formula  symmetry  functional  result
ordered PtAl₀.₅Ga₀.₅  P4/mmm, No. 123  rSCAN  density of states within about 0.4 eV of the Fermi energy 0.379 states/eV per atom
intermetallic HfPd₂Zn  P6₃/mmc, No. 194  DFT (PBEsol)  ΔEf -0.65 eV/atom
Cd3IrAu2  P4/mmm  PET-OMAD-S (machine-learned potential)  lowest zone-center optical phonon frequency (negative if imaginary) 47.40 cm⁻¹
Ga5AlPAs5  P3m1  DFT (r2SCAN)  electron band mass 0.14 m_0